Simulation summary

r2SCAN+rVV10 run on F1 In1 O3 Se1 in P2_1/m, (0 1 0) surface, 10.2 Å thick film finished: surface energy = 0.52 J/m²
GGA-PBEsol run on Ra2ZrO4 in I4/mmm, neutral Ra vacancy, 35-atom cell, from the pure elements finished: formation energy = 7.46 eV
DFT-LDA run on 1T-TiS2 in P-3m1, Ni substituting for Ti, 1 in 9 finished: calculated gap between filled and empty levels = 0.000 eV
GGA-PBEsol run on Ti-Ta-Mo compound Ti2TaMo2 in R-3m, neutral point defect Ta_Ti, 35 atoms/cell finished: density of states within about 0.4 eV of the Fermi level = 1.105 states/eV per atom
HSE run on Ta-Ir compound TaIr in Pmma, (0 0 1) surface, 4.8 Å thick film finished: calculated band gap = 0.00 eV
r²SCAN run on Cd7 Hg1 S7 Se1 in Cm, point defect Ga_Cd (site 4 of 5), site fraction 1/14 finished: substitution energy = 0.93 eV
r2SCAN+rVV10 run on ruthenium nickel aluminum germanide (Ru4NiAl3Ge2) in C2/m (remark: doubtful: it includes the strain energy of another functional's geometry) finished: energy of mixing from Ru4NiGe5 and Ru4NiAl5 in the C2/m structure = -77.31 meV/atom
GGA-PBEsol run on Ag2 Sc2 Se5 Sr2 Te1 in Cm finished: mean electron effective mass = 0.75 electron masses
MACE-MPA-0 (machine-learned potential) run on Au-Ag-Sn compound Au4Ag3Sn2 in C2/m, (1 0 0) surface, 8.7 Å thick film finished: surface energy = 0.58 J/m²
PET-OMAD-S (machine-learned potential) run on C1 Lu4 S3 in Cmmm finished: shear modulus (Hill average) = 51.38 GPa, Young's modulus (Hill average) = 130.9 GPa, highest zone-centre vibration of the computed cell = 425.8 cm⁻¹, Poisson's ratio (Hill average) = 0.274, longitudinal speed of sound in a polycrystal = 4.201 km/s, transverse speed of sound in a polycrystal = 2.344 km/s
PET-MAD-S 1.6 (machine-learned potential) run on Cd3 S3 Se2 Zn2 in Imm2 finished: formation energy = -0.85 eV per atom
rev-vdW-DF2 run on Nb5 P1 Si2 in Fmmm finished: density of states within about 0.4 eV of the Fermi level = 0.520 states/eV per atom
GGA-PBEsol run on SrMg2AsP in Cmmm finished: shear modulus (Hill average) = 13.51 GPa, Young's modulus (Hill average) = 36.97 GPa, Poisson's ratio (Hill average) = 0.368, longitudinal speed of sound in a polycrystal = 4.302 km/s, transverse speed of sound in a polycrystal = 1.963 km/s, elastic Debye temperature = 231.8 K
PBEsol+SOC run on praseodymium ruthenium silicide (PrRuSi2) in P2_1/m, (0 1 0) surface, 4.1 Å thick film finished: surface energy = 1.56 J/m²
PET-OMAD-S (machine-learned potential) run on Nb-Mo compound NbMo in P4/nmm finished: lowest optical phonon at the zone centre (negative if imaginary) = 135.0 cm⁻¹
GGA-PBEsol run on Hf-Rh-Au-Al compound Hf3RhAu2Al3 in P-62m, (10-10) surface, 17.3 Å thick film finished: density of states within about 0.2 eV of the Fermi level = 0.523 states/eV per atom